According to vdW-DF-cx, a B atom occupying a C lattice site in Ti2CN [No. 166] (1/7 substitution) has an electronic DOS in a window of about ±0.4 eV centered on the Fermi energy of 0.299 states/eV per atom. According to DFT (LDA), Ti4Al2CN [No. 164] has an electronic DOS in a window of about ±0.4 eV centered on the Fermi energy of 0.437 states/eV per atom. At the DFT-PBEsol level, a neutral vacant Ti site (site 2 of 2) in Ti3WSi8 [No. 5] (36 atoms/cell) shows an electronic DOS in a window of about ±0.4 eV centered on the Fermi energy of 0.350 states/eV per atom. At the DFT-PBE level, RuNiCu2Al4 [No. 65] shows an electronic DOS in a window of about ±0.4 eV centered on the Fermi energy of 0.381 states/eV per atom. According to DFT (r2SCAN), a neutral vacant Ni site (site 5 of 5) in Fe3CoNi8 [No. 10] (24 atoms/cell) has an electronic DOS in a window of about ±0.4 eV centered on the Fermi energy of 0.570 states/eV per atom, a spin polarisation in the vicinity of the Fermi level of -49.91 %, a net magnetic moment of the simulation cell (spin only) of 31.69 μB and a largest on-site spin moment of 3.061 μB. According to DFT-PBE, a W atom occupying a Hf lattice site (site 3 of 3) in Hf5C2N3 [No. 12] (W doping level: 10%) has an electronic DOS in a window of about ±0.4 eV centered on the Fermi energy of 0.237 states/eV per atom. According to r²SCAN+rVV10, a Li atom occupying a Na lattice site in Na2Ti2Sb2O [No. 139] (1/10 substitution) has an electronic DOS in a window of about ±0.4 eV centered on the Fermi energy of 0.442 states/eV per atom. At the DFT (r2SCAN) level, Mn4Fe8Co3Ni [I4mm] shows an electronic DOS in a window of about ±0.4 eV centered on the Fermi energy of 0.627 states/eV per atom, a spin polarisation in the vicinity of the Fermi level of -51.05 %, a largest on-site spin moment of 3.404 μB and a mixing enthalpy with respect to P4mm MnFe2Co and P4mm MnFe2Ni of -5.272 meV atom⁻¹.